Compound; Space group; Method; Remark; net spin moment [μ_B/atom]
TmBiO3; No. 148; r²SCAN; 4f moments left out; 0.00
Na2AgCu3O6; P-1; r2SCAN+U; -; 0.00
CuNi4O8; No. 8; r2SCAN+U; the magnetic order is undecided; 0.08
Cu2SCl; P-3m1; r²SCAN; -; 0.00